Simulation summary

## N vacancy near the interface of SiO2 deposited on the polar faces of GaN, 1.3 Å into GaN from interface 1, Ga-face GaN (0001) / SiO2, 4-fold Ga coordination
DFT-HSE06 results
remark: one site in one model; the defect moves or rebonds away from this site; includes a wider rearrangement of the stack; not converged with the cell's size; this method missed its lab check
trap energy ET − EV for the +3/+1 transition, with respect to the GaN valence band: 1.79 eV
distance below the GaN CBM of the Fermi level at which charge states +3 and +1 have equal formation energy: 1.42 eV
+3/+1 trap level above the valence band edge of amorphous SiO2: 2.83 eV
EC − Et (+3/+1, a-SiO2): 4.65 eV

## N dangling bond (backed by three Ga) near the interface of Al₂O₃ on GaN(0001), 1.3 Å deep in GaN, interface 2, N-face (0001̄) GaN/Al₂O₃
HISS results
remark: one site in one model; the same calculation in HSE06 failed its lab check on Si and SiC
trap energy ET − EV for the 0/-1 transition, with respect to the GaN valence band: 1.79 eV

## H interstitial near where pseudomorphic Al0.25Ga0.75N meets the (0001) face of GaN, 5.2 Å into the Al0.25Ga0.75N from interface 2, the N face, (000-1), of GaN against Al0.25Ga0.75N, bonded to 1 Ga + 1 N at charge +1, bonded to 3 Ga at charge -1
DFT-HSE06 results
remark: one site in one model; a metastable level; this method missed its lab check
trap energy ET − EV for the 0/-1 transition, with respect to the GaN valence band: 1.87 eV
distance below the GaN CBM of the Fermi level at which charge states 0 and -1 have equal formation energy: 1.34 eV
trap energy ET − EV for the 0/-1 transition, with respect to the Al0.25Ga0.75N valence band: 2.13 eV
distance below the Al0.25Ga0.75N CBM of the Fermi level at which charge states 0 and -1 have equal formation energy: 1.58 eV